BaInAlTe$_{4}$ (I222, no. 23) by r2SCAN+rVV10 → formation energy -1.0 eV/atom
HoTiO3Cl (C2/m) by HSE (remark: 4f levels left out) → computed band gap 4.8 eV
Fe$_{2}$Si (P$\bar{3}$m1, no. 164) by r²SCAN → magnetic moment 0.0 μB/atom
Mo$_{2}$Ni$_{3}$Ge (P6$_{3}$/mmc, no. 194), no spin by r²SCAN → density 9.86 g/cm³, cohesive energy 5.02 eV/atom, states at Fermi level 1.041 per eV per atom
chalcopyrite CuGaTe$_{2}$ by r²SCAN → formation energy -0.3 eV/atom [experiment: formation enthalpy -168.2 kJ/mol]
AgCuIn$_{2}$Sn$_{2}$S$_{8}$ (Imm2, no. 44) by r²SCAN → computed least direct gap 0.86 eV
PrNiHg (Cmcm), (010) surface, no spin by r²SCAN → work function 4.1 eV
Ti$_{2}$CuGa (P4/mmm, no. 123) by r²SCAN → density 6.37 g/cm³, energy above competing phases 28 meV/atom, cohesive energy 4.37 eV/atom, states at Fermi level 0.51 per eV per atom
FeCo$_{2}$Al$_{4}$ (I4/mmm, no. 139) by r²SCAN → formation energy -0.3 eV/atom
Ba3CaO4 (Amm2) by r²SCAN → volume 20 Å³/atom
Fe2VAl (Fm-3m) by r²SCAN → bulk modulus 239 GPa
BaLaF$_{5}$ (P2$_{1}$/m, no. 11) by r2SCAN+rVV10 → volume 16 Å³/atom
CsLiZnO$_{2}$ (I$\bar{4}$m2, no. 119) by HSE → computed least direct gap 4.20 eV, computed band gap with spin-orbit coupling 4.14 eV
WMo$_{3}$ (Fm$\bar{3}$m, no. 225) by r²SCAN → magnetic moment 0.0 μB/atom
Sc4FeAl3 (P4/mmm) by r²SCAN → shear modulus 34 GPa, Young's modulus 89 GPa
SrBe2N2 (I4/mcm), substrate: SrTiO3(001) by r2SCAN+rVV10 → strain at the best simple match to SrTiO3(001) 1.5 %, strain at the best match to SrTiO3(001) that keeps its symmetry 1.5 %, strain at the best simple match to SrTiO3(001) that keeps its symmetry 1.5 %, smallest cell that fits SrTiO3(001) within 2% 30 Å²